Ca3YO4 (space group No. 12)
functional: r2SCAN
total magnetic moment per atom: 0.00 Bohr magnetons per atom